r2SCAN run on MnPtAuZn [P4mm, No. 99], 197Au Mössbauer spectroscopy finished: quadrupole splitting (Au) = 0.67 mm/s, field gradient Vzz (Au) = 6.32 ×10²¹ V/m², field gradient's asymmetry (Au) = 0.00
r2SCAN run on Mg₂Au₂Sb [P4/mbm, No. 127], 197Au Mössbauer spectroscopy finished: quadrupole splitting (Au) = -1.16 mm/s, field gradient Vzz (Au) = -10.9 ×10²¹ V/m², field gradient's asymmetry (Au) = 0.21
r2SCAN run on Ca₂Ru₃Ir₂B₄ [Fmmm, No. 69], 193Ir Mössbauer spectroscopy finished: quadrupole splitting (Ir) = 3.62 mm/s, field gradient Vzz (Ir) = 23.1 ×10²¹ V/m², field gradient's asymmetry (Ir) = 0.31
r2SCAN run on Ba₃Au₂Zn₄ [C2/m, No. 12], 197Au Mössbauer spectroscopy finished: quadrupole splitting (Au) = 3.14 mm/s, field gradient Vzz (Au) = 29.6 ×10²¹ V/m², field gradient's asymmetry (Au) = 0.01
r2SCAN run on Ca₄AuGa [C2/c, No. 15], 197Au Mössbauer spectroscopy finished: quadrupole splitting (Au) = 1.94 mm/s, field gradient Vzz (Au) = 18.2 ×10²¹ V/m², field gradient's asymmetry (Au) = 0.17
r2SCAN run on Ti₆IrHg [Pm-3, No. 200], 193Ir Mössbauer spectroscopy finished: quadrupole splitting (Ir) = 0.01 mm/s, field gradient Vzz (Ir) = 0.042 ×10²¹ V/m², field gradient's asymmetry (Ir) = 0.00
r2SCAN+rVV10 run on AuGaCl₅ [C2/c, No. 15], 197Au Mössbauer spectroscopy finished: quadrupole splitting (Au) = 1.39 mm/s, field gradient Vzz (Au) = 11.6 ×10²¹ V/m², field gradient's asymmetry (Au) = 0.92
r2SCAN run on Y5Ir2Ag2 [Cmce], 193Ir Mössbauer spectrum finished: quadrupole splitting (Ir) = -2.58 mm/s, field gradient Vzz (Ir) = -15.0 ×10²¹ V/m², field gradient's asymmetry (Ir) = 0.85
r2SCAN run on PrIrIn5 [P4/mmm], 193Ir Mössbauer spectrum finished: quadrupole splitting (Ir) = 0.38 mm/s, field gradient Vzz (Ir) = 2.50 ×10²¹ V/m², field gradient's asymmetry (Ir) = 0.00
r2SCAN run on V₂IrSi₂ [P4/mbm, No. 127], 193Ir Mössbauer spectroscopy finished: quadrupole splitting (Ir) = 1.19 mm/s, field gradient Vzz (Ir) = 7.71 ×10²¹ V/m², field gradient's asymmetry (Ir) = 0.00
r2SCAN run on Hf₄IrPd [P4/mcc, No. 124], 193Ir Mössbauer spectroscopy finished: quadrupole splitting (Ir) = -2.84 mm/s, field gradient Vzz (Ir) = -18.4 ×10²¹ V/m², field gradient's asymmetry (Ir) = 0.00
r2SCAN run on SrIrO₃ [C2/c, No. 15], 193Ir Mössbauer spectroscopy finished: quadrupole splitting (Ir) = 1.12 mm/s, field gradient Vzz (Ir) = 7.19 ×10²¹ V/m², field gradient's asymmetry (Ir) = 0.19
r2SCAN run on K₂AuOH [P2₁/m, No. 11], 197Au Mössbauer spectroscopy finished: quadrupole splitting (Au) = -0.62 mm/s, field gradient Vzz (Au) = -5.65 ×10²¹ V/m², field gradient's asymmetry (Au) = 0.51
r2SCAN run on CaAu₂Zn₉ [I4₁/amd, No. 141], 197Au Mössbauer spectroscopy finished: quadrupole splitting (Au) = 1.43 mm/s, field gradient Vzz (Au) = 13.4 ×10²¹ V/m², field gradient's asymmetry (Au) = 0.17
r2SCAN run on Ag₃IrF₆ [P2₁/c, No. 14], 193Ir Mössbauer spectroscopy finished: quadrupole splitting (Ir) = 0.48 mm/s, field gradient Vzz (Ir) = 3.05 ×10²¹ V/m², field gradient's asymmetry (Ir) = 0.30
r2SCAN run on Ta₂Ni₉Au [P4/mmm, No. 123], 197Au Mössbauer spectroscopy finished: quadrupole splitting (Au) = -0.20 mm/s, field gradient Vzz (Au) = -1.89 ×10²¹ V/m², field gradient's asymmetry (Au) = 0.00
r2SCAN run on Sr₂AuZnSn₂ [P-6m2, No. 187], 197Au Mössbauer spectroscopy finished: quadrupole splitting (Au) = 2.82 mm/s, field gradient Vzz (Au) = 26.6 ×10²¹ V/m², field gradient's asymmetry (Au) = 0.00
r2SCAN run on Ag₄Au [C2/m, No. 12], 197Au Mössbauer spectroscopy finished: quadrupole splitting (Au) = -0.59 mm/s, field gradient Vzz (Au) = -5.53 ×10²¹ V/m², field gradient's asymmetry (Au) = 0.09
r2SCAN run on Sc5IrGa4 [P4/mmm], 193Ir Mössbauer spectrum finished: quadrupole splitting (Ir) = -1.02 mm/s, field gradient Vzz (Ir) = -6.59 ×10²¹ V/m², field gradient's asymmetry (Ir) = 0.00
r2SCAN run on CaIrZn₄ [Pmma, No. 51], 193Ir Mössbauer spectroscopy finished: quadrupole splitting (Ir) = -2.11 mm/s, field gradient Vzz (Ir) = -13.6 ×10²¹ V/m², field gradient's asymmetry (Ir) = 0.19
r2SCAN run on Y₃Ru₂Au [P4/mmm, No. 123], 197Au Mössbauer spectroscopy finished: quadrupole splitting (Au) = -1.61 mm/s, field gradient Vzz (Au) = -15.2 ×10²¹ V/m², field gradient's asymmetry (Au) = 0.00
r2SCAN run on TiIrZn2 [P21/m], 193Ir Mössbauer spectrum finished: quadrupole splitting (Ir) = -1.56 mm/s, field gradient Vzz (Ir) = -10.0 ×10²¹ V/m², field gradient's asymmetry (Ir) = 0.24
r2SCAN run on Ca₂RhIrSn₄ [Amm2, No. 38], 193Ir Mössbauer spectroscopy finished: quadrupole splitting (Ir) = -1.59 mm/s, field gradient Vzz (Ir) = -9.81 ×10²¹ V/m², field gradient's asymmetry (Ir) = 0.58
r2SCAN run on Mn₅Ir [C2/m, No. 12], 193Ir Mössbauer spectroscopy finished: quadrupole splitting (Ir) = -0.15 mm/s, field gradient Vzz (Ir) = -0.92 ×10²¹ V/m², field gradient's asymmetry (Ir) = 0.61